First-principles data

| Crystal | Space group | System | Functional | Remark | Fermi contact term for ⁶⁹Ga [MHz] | Axial hyperfine coupling constant b of ⁶⁹Ga (with A∥ = a + 2b) [MHz] |
|---|---|---|---|---|---|---|
| wurtzite GaN | P63mc | Ir on Ga's site, charge +1, spin 1/2, about Cs symmetry, nucleus: Ga with 4 N at 1.94 to 1.98 Å, 3.26 Å from the atom with the most spin, mean of 2 alike | HSE06 | the isotropic part lacks core polarization | 35.4 | 2.67 |